Computed values

A full inhibitor layer of phenylphosphonic acid (bound by PhPO3H2 → PC6H6O3* + ½ H2) on bare (110) face of tungsten (grafting density 2.0 molecules/nm², 1.48 nm² simulation cell) was studied in RPBE//r2SCAN+rVV10 (remark: r2SCAN+rVV10 missed its lab check on layers' densities and losses), where its mean reaction energy per molecule equals -2.13 eV and its reaction energy of putting back the most weakly held molecule equals -1.48 eV. A full inhibitor layer of hexanethiol (bound by HexSH → C6H13S* + ½ H2) on bare Ru(0001) (1.57 nm² cell, 5.7 molecules per nm²) was studied in RPBE//r2SCAN+rVV10 (remark: r2SCAN+rVV10 missed its lab check on layers' densities and losses), where its mean reaction energy per molecule equals -0.83 eV and its reaction energy of putting back the most weakly held molecule equals -0.51 eV. Within optB88-vdW//r2SCAN+rVV10, a full inhibitor layer of aniline (bound by aniline → C6H6N* + H*, opening a bond of the surface) on amorphous SiO₂ after drying, with exposed, strained Si and a free OH coverage of 1.4 per nm² (grafting density 1.4 molecules/nm², 1.45 nm² simulation cell) (remark: r2SCAN+rVV10 missed its lab check on layers' densities and losses; one more molecule would fit; one patch of a glass that a learned potential made; sensitive to the site; the slab has a lower form) is found to have a mean reaction energy per molecule of -2.16 eV. Within HSE06-D3(BJ)//r2SCAN+rVV10, a full inhibitor layer of butanal (bound by butanal → C4H8O*) on amorphous MoO₃ with 4.1 × 10¹⁴ OH/cm² (model of Mo native oxide) (grafting density 4.8 molecules/nm², 1.46 nm² simulation cell) (remark: r2SCAN+rVV10 missed its lab check on layers' densities and losses; one patch of a glass that a learned potential made; some protons have moved; this layer may not form) is found to have a mean reaction energy per molecule of -0.55 eV and a reaction energy of putting back the most weakly held molecule of -0.33 eV. A full inhibitor layer of hexanethiol (bound by HexSH → C6H13S* + H*, opening a bond of the surface) on a-Si₃N₄ with an areal density of 4.3 per nm² for NH₂ and 4.3 per nm² for NH (grafting density 2.6 molecules/nm², 1.16 nm² simulation cell) was studied in rev-vdW-DF2//r2SCAN+rVV10 (remark: r2SCAN+rVV10 missed its lab check on layers' densities and losses; one patch of a glass that a learned potential made; sensitive to the site; the slab has a lower form; this layer may not form), where its mean reaction energy per molecule equals -1.03 eV and its reaction energy of putting back the most weakly held molecule equals -0.63 eV. A full inhibitor layer of 3-hexyne (bound by hexyne → C6H9* + H*) on bare C54-TiSi2(001) (1.57 nm² cell, 2.6 molecules per nm²) was studied in r2SCAN+rVV10 (remark: this method missed its lab check on layers' densities and losses; the slab has a lower form), where its mean reaction energy per molecule equals -2.38 eV and its reaction energy of putting back the most weakly held molecule equals -2.47 eV. A full inhibitor layer of pyridine (bound by pyridine → C5H4N* + ½ H2) on bare Pt(111) (1.67 nm² cell, 4.2 molecules per nm²) was studied in rev-vdW-DF2//r2SCAN+rVV10 (remark: r2SCAN+rVV10 missed its lab check on layers' densities and losses), where its mean reaction energy per molecule equals -1.06 eV and its reaction energy of putting back the most weakly held molecule equals -0.74 eV. A full inhibitor layer of octylphosphonic acid (bound by OctPO3H2 → PC8H18O3* + ½ H2) on bare (110) face of molybdenum (grafting density 5.9 molecules/nm², 1.54 nm² simulation cell) was studied in r2SCAN+rVV10 (remark: this method missed its lab check on layers' densities and losses), where its mean reaction energy per molecule equals -3.20 eV and its reaction energy of putting back the most weakly held molecule equals -2.53 eV. A full inhibitor layer of iodoethane (bound by EtI → C2H5* + I*) on bare Cu(111) (1.48 nm² cell, 2.7 molecules per nm²) was studied in rev-vdW-DF2//r2SCAN+rVV10 (remark: r2SCAN+rVV10 missed its lab check on layers' densities and losses), where its mean reaction energy per molecule equals -1.38 eV and its reaction energy of putting back the most weakly held molecule equals -1.46 eV. A full inhibitor layer of bis(dimethylamino)dimethylsilane (bound by SiMe2(NMe2)2 → SiC4H12N* + C2H6N*) on bare TiN(100) (1.78 nm² cell, 1.1 molecules per nm²) was studied in rev-vdW-DF2//r2SCAN+rVV10 (remark: r2SCAN+rVV10 missed its lab check on layers' densities and losses), where its mean reaction energy per molecule equals -1.23 eV and its reaction energy of putting back the most weakly held molecule equals -1.27 eV. A full inhibitor layer of butanal (bound by butanal + H* → C4H9O*) on H-terminated Si(100)-(2×1), one H per surface dimer atom (grafting density 6.8 molecules/nm², 1.18 nm² simulation cell) was studied in r2SCAN+rVV10 (remark: this method missed its lab check on layers' densities and losses; this layer may not form), where its mean reaction energy per molecule equals -1.90 eV and its reaction energy of putting back the most weakly held molecule equals -1.83 eV. Within HSE06-D3(BJ)//r2SCAN+rVV10, a full inhibitor layer of acetic acid (bound by AcOH + OH* → C2H3O2* + H2O) on Cu₂O(100) with 5.6 bridging OH/nm² (model of native copper oxide) (grafting density 5.6 molecules/nm², 1.43 nm² simulation cell) (remark: r2SCAN+rVV10 missed its lab check on layers' densities and losses) is found to have a mean reaction energy per molecule of -0.22 eV and a reaction energy of putting back the most weakly held molecule of -0.07 eV. A full inhibitor layer of pivalic acid (bound by tBuCOOH + OH* → C5H9O2* + H2O) on amorphous HfO2 with 6.7 OH per nm² (1.19 nm² cell, 3.3 molecules per nm²) was studied in r2SCAN+rVV10 (remark: this method missed its lab check on layers' densities and losses; one patch of a glass that a learned potential made), where its mean reaction energy per molecule equals -0.78 eV and its reaction energy of putting back the most weakly held molecule equals -0.68 eV. Within optB88-vdW//r2SCAN+rVV10, a full inhibitor layer of butylamine (bound by BuNH2 + OH* → C4H10N* + H2O) on amorphous Al2O3 with 7.2 OH per nm² (1.11 nm² cell, 3.6 molecules per nm²) (remark: r2SCAN+rVV10 missed its lab check on layers' densities and losses; one patch of a glass that a learned potential made; some protons have moved; the full layer is unfavourable at 200 °C and 100 Pa; the slab has a lower form) is found to have a mean reaction energy per molecule of -0.08 eV and a reaction energy of putting back the most weakly held molecule of 0.13 eV. A full inhibitor layer of acetylacetone (enol) (bound by Hacac + OH* → C5H7O2* + H2O) on amorphous Ta2O5 with 4.7 OH per nm² (1.27 nm² cell, 3.1 molecules per nm²) was studied in optB88-vdW//r2SCAN+rVV10 (remark: r2SCAN+rVV10 missed its lab check on layers' densities and losses; one patch of a glass that a learned potential made; the slab has a lower form), where its mean reaction energy per molecule equals -0.53 eV and its reaction energy of putting back the most weakly held molecule equals -0.18 eV. Within ωB97M-V//r2SCAN+rVV10, a full inhibitor layer of pyridine (bound by pyridine → pyridine*) on hydroxylated ZrO₂(-111) in the monoclinic phase, with 4.5 bridging OH/nm² (grafting density 3.8 molecules/nm², 1.33 nm² simulation cell) (remark: r2SCAN+rVV10 missed its lab check on layers' densities and losses; this layer may not form) is found to have a mean reaction energy per molecule of -1.27 eV and a reaction energy of putting back the most weakly held molecule of -1.18 eV. A full inhibitor layer of (dimethylamino)trimethylsilane (bound by SiMe3(NMe2) + H* → SiC3H9* + C2H7N) on amorphous TiO₂ film surface with an areal OH density of 4.1/nm² (grafting density 3.4 molecules/nm², 1.46 nm² simulation cell) was studied in r2SCAN+rVV10 (remark: this method missed its lab check on layers' densities and losses; one patch of a glass that a learned potential made), where its mean reaction energy per molecule equals -1.00 eV and its reaction energy of putting back the most weakly held molecule equals -0.99 eV.